Simulation summary

r²SCAN predicts that D022 TaAl3 has a density of states within about 0.4 eV of the Fermi level of 0.158 states/eV per atom.
r²SCAN predicts that Y2Mn2ReNiSi4 (I-4, tetragonal) has a density of states within about 0.4 eV of the Fermi level of 0.516 states/eV per atom, a spin polarisation near the Fermi level of -10.18 %, a largest spin moment on one atom of 3.465 μB and an energy of mixing from Y2Mn3NiSi4 and Y2Re3NiSi4 in the P-4m2 structure of -18.20 meV/atom.
r²SCAN gives Al replacing Si in Fe6CoSi (P4/mmm, tetragonal) (1 out of 4) a density of states within about 0.4 eV of the Fermi level of 0.552 states/eV per atom, a spin polarisation near the Fermi level of -41.64 %, a net spin moment of the cell of 69.71 μB and a largest spin moment on one atom of 2.767 μB.
r²SCAN gives OsFeP2 (Pmc21, orthorhombic) a density of states within about 0.4 eV of the Fermi level of 0.379 states/eV per atom, a shear modulus (Hill average) of 128.8 GPa, a Young's modulus (Hill average) of 325.1 GPa, a Poisson's ratio (Hill average) of 0.262, a longitudinal speed of sound in a polycrystal of 6.228 km/s and a transverse speed of sound in a polycrystal of 3.536 km/s.
r2SCAN+SOC predicts that Ga8N3P3Sb2 (P1, triclinic) has a density of states within about 0.4 eV of the Fermi level of 0.088 states/eV per atom.
optB88-vdW gives a neutral vacancy on the Ca sublattice (17-fold site) in Ca3Mg3In8 (C2/m, monoclinic) (cell size N_atoms = 28) a density of states within about 0.4 eV of the Fermi level of 0.366 states/eV per atom.
v2-sregTM predicts that Zr replacing Hf in Hf4SiP (P4/mcc, tetragonal) (1 out of 16) has a density of states within about 0.4 eV of the Fermi level of 0.391 states/eV per atom.
rMS-RPBEl predicts that Pd replacing Ru in skutterudite NdRu4Sb12 (x_Pd = 12.5%) has a density of states within about 0.4 eV of the Fermi level of 0.364 states/eV per atom, a spin polarisation near the Fermi level of 77.26 %, a net spin moment of the cell of 6.075 μB and a largest spin moment on one atom of 2.958 μB.
r2SCAN+SOC gives Sc3Cu4Si4 (C2/m, monoclinic) a density of states within about 0.4 eV of the Fermi level of 0.237 states/eV per atom.
r²SCAN predicts that Cd substituting for Sn in NiAuSnSb (P3m1) (1 in 9) has a density of states within about 0.4 eV of the Fermi level of 0.431 states/eV per atom.
optPBE-vdW gives a neutral Pd-on-Sb antisite (5-fold site) in La2Pd4BiSb3 (P-4m2, tetragonal) (cell size N_atoms = 30) a density of states within about 0.4 eV of the Fermi level of 0.505 states/eV per atom.
PBEsol predicts that a neutral vacancy on the Fe sublattice (site 1 of 3) in Fe4Ir2GaGe (P-4m2, tetragonal) (cell size N_atoms = 32) has a density of states within about 0.4 eV of the Fermi level of 0.723 states/eV per atom, a spin polarisation near the Fermi level of -27.26 %, a net spin moment of the cell of 35.87 μB and a largest spin moment on one atom of 2.791 μB.
HSE12 gives I substituting for Te in Nb5Te4 (I4/m) (1 in 12) (remark: doubtful: the average over energy may be far from the value at the Fermi level itself, and can even change the other way) a density of states within about 0.4 eV of the Fermi level of 0.215 states/eV per atom.
r2SCAN+rVV10 predicts that Au7Cu2 (P-62m, hexagonal) (remark: doubtful) has a density of states within about 0.4 eV of the Fermi level of 0.295 states/eV per atom.
HISS gives Li replacing Co (site 1 of 2) in orthorhombic Co2Si (1 out of 16) a density of states within about 0.4 eV of the Fermi level of 0.129 states/eV per atom, a spin polarisation near the Fermi level of 60.23 %, a net spin moment of the cell of 18 μB and a largest spin moment on one atom of 1.733 μB.
AM05 predicts that Ta replacing Ti in TiWPt2Si4 (P4/mmm, tetragonal) (1 out of 4) has a density of states within about 0.4 eV of the Fermi level of 0.476 states/eV per atom.
PBEsol gives Co replacing Ni in MgNiAu6 (P4/mmm, tetragonal) (1 out of 4) a density of states within about 0.4 eV of the Fermi level of 0.566 states/eV per atom, a spin polarisation near the Fermi level of -17.49 %, a net spin moment of the cell of 1.535 μB and a largest spin moment on one atom of 1.771 μB.
PBEsol predicts that PtPd3Bi8 (R-3) has a density of states within about 0.4 eV of the Fermi level of 0.461 states/eV per atom.
BLYP gives Fe at a substitutional site in α-Sn (Fd-3m, cubic) (x_Fe = 3.12%) a density of states within about 0.4 eV of the Fermi level of 0.343 states/eV per atom and a largest spin moment on one atom of 3.052 μB.
MVS gives Zn replacing Fe in NbFeNiGa (I-4m2, tetragonal) (1 out of 8) a density of states within about 0.4 eV of the Fermi level of 0.722 states/eV per atom, a spin polarisation near the Fermi level of -34.43 % and a net spin moment of the cell of 13.36 μB.
r2SCAN+rVV10 gives Zn replacing Mg (site 4 of 4) in Ca3Mg7Ag4 (C2/m, monoclinic) (1 out of 21) a density of states within about 0.4 eV of the Fermi level of 0.491 states/eV per atom.
WC gives P replacing As (site 1 of 2) in In4NAs3 (Amm2, orthorhombic) (1 out of 12) a density of states within about 0.4 eV of the Fermi level of 0.177 states/eV per atom.
MS-PBEl predicts that a neutral vacancy on the Cu sublattice (site 5 of 5) in SrMgCu10 (Pmmm, orthorhombic) (cell size N_atoms = 24) has a density of states within about 0.4 eV of the Fermi level of 0.330 states/eV per atom.
SG4 gives La substituting for Sc (site 1 of 5) in Sc12TiAl3 (P4/mmm) (1 in 24) a density of states within about 0.4 eV of the Fermi level of 1.288 states/eV per atom.
r2SCAN+rVV10 predicts that a neutral vacancy on the Co sublattice in MnCoPt6 (P4/mmm, tetragonal) (cell size N_atoms = 32) (remark: not the ground state) has a density of states within about 0.4 eV of the Fermi level of 0.791 states/eV per atom, a spin polarisation near the Fermi level of -3.36 % and a largest spin moment on one atom of 4.188 μB.
rVV10 gives neutral interstitial S in ZrMo3S5Te3 (P3m1, trigonal) (cell size N_atoms = 36) a density of states within about 0.4 eV of the Fermi level of 0.284 states/eV per atom, a spin polarisation near the Fermi level of 3.39 % and a largest spin moment on one atom of 0.179 μB.
PBEsol predicts that Ba3Pd7Ag2 (C2/m) has a density of states within about 0.4 eV of the Fermi level of 0.336 states/eV per atom.
r2SCAN+SOC gives Nb10Sn7 (P-31m) a density of states within about 0.4 eV of the Fermi level of 0.601 states/eV per atom.
MS1 gives Ti3WAl2 (P4/mmm) a density of states within about 0.4 eV of the Fermi level of 0.652 states/eV per atom.
SOGGA predicts that a neutral vacancy on the Ni sublattice in RuPtNiAl3 (P4mm, tetragonal) (cell size N_atoms = 24) has a density of states within about 0.4 eV of the Fermi level of 0.349 states/eV per atom.
HSE06 predicts that Ir replacing Rh (12-fold site) in Rh3CuGa4 (C2/m, monoclinic) (1 out of 12) has a density of states within about 0.4 eV of the Fermi level of 0.201 states/eV per atom.
HSE06 gives Mn replacing Cu in Zr2CuP (Amm2, orthorhombic) (1 out of 7) a density of states within about 0.4 eV of the Fermi level of 0.460 states/eV per atom.